Calculated properties

[r²SCAN] Cu₄LaSr in P6/mmm: magnetic moment per atom = 0.00 μB/atom
[r²SCAN] GeSi₇ in R3̄m: magnetic moment per atom = 0.00 μB/atom
[r2SCAN+rVV10] N₂SnSr in R3̄m: magnetic moment per atom = 0.00 μB/atom
[r2SCAN+rVV10] La2Bi9SnO2Se7 in Cm: magnetic moment per atom = 0.00 μB/atom
[r²SCAN] Al₁₁Mg₄O₂₀ in R3̄m: magnetic moment per atom = 0.00 μB/atom
[r2SCAN+rVV10] ScVO4 in Pnma: magnetic moment per atom = 0.00 μB/atom
[r2SCAN+rVV10] HfHgIn₂S₆ in I4₁/amd: magnetic moment per atom = 0.00 μB/atom
[r²SCAN] As₁₇Co₂Zr₁₆ in P3̄m1 (remark: the magnetic order is undecided): magnetic moment per atom = 0.05 μB/atom
[r2SCAN+rVV10] CdO₅Se₂ in C2/c: magnetic moment per atom = 0.00 μB/atom
[optB86b-vdW] InS₂ in C2/m: magnetic moment per atom = 0.00 μB/atom
[r²SCAN] Zn2Ta2NF11 in P4/mmm: magnetic moment per atom = 0.00 μB/atom
[r²SCAN] EuLaNi₄ in F4̄3m (remark: the magnetic order is undecided): magnetic moment per atom = 0.00 μB/atom